Calculated properties

Crystal, Symmetry, Functional, Remark, Formation energy referenced to the Pmn21 phases of Li3PO4 and Li3AsO4 [meV atom⁻¹]
Li6AsPO8, Pm, LAK, doubtful: it includes the strain energy of another functional's geometry, 2.383